Task: estimate the r²SCAN+rVV10 result for Pd(111) covered by Cu(111), lattice match 2.
Answer: W_sep 3.80 J/m^2, closest atomic contact across the interface 2.42 Å and work function of Cu minus that of Pd -0.251 eV